Within DFT-r2SCAN, the (20-23) surface plane of hexagonal nickel(II) selenide (P6_3/mmc) is found to have a work function of 5.06 eV. The (331) surface of CuSb2 (Fm-3m) was studied in r2SCAN+rVV10, where its work function equals 4.54 eV. Within r2SCAN+rVV10, the (02-21) surface plane of In-Bi compound InBi2 (P-3m1) is found to have a work function of 4.05 eV. The (0001) surface of Zr2CS2 (P-3m1) was studied in r2SCAN+rVV10, where its work function equals 6.39 eV. The (01-14) surface plane of Ti3Nb2C3N2 (P-3m1) was studied in DFT-r2SCAN, where its work function equals 3.59 eV. The (1 1 2) surface plane of lithium nickel silicide (Li2NiSi) (P4_2/mmc) (no spin) was studied in DFT-r2SCAN, where its work function equals 3.20 eV. Within DFT-r2SCAN, the (2 1 2) surface plane of Pd-Ag-Au compound PdAgAu2 (P4/mmm) is found to have a work function of 4.83 eV. The (11-22) surface plane of yttrium nickel boride (YNi4B) (P6/mmm) (no spin) was studied in DFT-PBEsol, where its work function equals 4.11 eV. The (0 1 0) surface plane of hafnium titanium oxide (HfTiO) (Cmmm) was studied in DFT-r2SCAN, where its work function equals 3.66 eV. The (1 1 2) surface plane of K-Au compound K2Au3 (Immm) was studied in DFT-PBEsol, where its work function equals 2.88 eV. Within DFT-r2SCAN, the (12-38) surface plane of Nb-W compound NbW3 (R-3m) is found to have a work function of 4.08 eV. The (1 0 9) surface plane of strontium calcium bismuth fluoride (Sr6CaBi2F10) (I4/mmm) was studied in DFT-r2SCAN, where its work function equals 2.63 eV. Within DFT-r2SCAN, the (0 0 1) surface plane of lithium palladium arsenide (Li5Pd2As) (P4/mmm) is found to have a work function of 2.54 eV. The (3 1 1) surface plane of scandium vanadium cobalt boride (ScVCoB6) (Pbam) (no spin) was studied in DFT-r2SCAN, where its work function equals 4.55 eV. Within DFT-r2SCAN, the (1 0 0) surface plane of palladium platinum gold oxide (Pd19Pt2Au6O30) (Cmmm) is found to have a work function of 5.54 eV. Within DFT-r2SCAN, the (201) surface of NaRuO2 (C2/m) is found to have a work function of 2.96 eV. Within DFT-r2SCAN, the (0001) surface plane of calcium-intercalated graphite (CaC6) is found to have a work function of 3.14 eV. Within DFT-PBEsol, the (10-10) surface plane of yttrium indium zirconium nitride (Y2InZrN2) (P6_3/mmc) is found to have a work function of 3.15 eV. The (0001) surface plane of Y-Zn-Sn compound YZnSn (P6_3/mmc) was studied in DFT-PBEsol, where its work function equals 2.40 eV. The (1 1 0) surface plane of Mg-Fe-Rh compound Mg4FeRh5 (P4/mmm) was studied in DFT-r2SCAN, where its work function equals 4.35 eV. The (310) surface of Zr8Tc (C2/m) was studied in DFT-r2SCAN, where its work function equals 3.94 eV. Within DFT-r2SCAN, the (321) surface of V6IrSi (Pm-3) is found to have a work function of 4.03 eV. The (111) surface of Sc2NbB5 (Pmma) was studied in DFT-r2SCAN, where its work function equals 3.79 eV. Within DFT-r2SCAN, the (1 1 0) surface plane of rhenium technetium boride (ReTcB4) (Pmm2) is found to have a work function of 5.08 eV.